r2SCAN+rVV10 gives ErTl₃Sb₂S₆ (C2/m) a volume of 25.4 Å³/atom.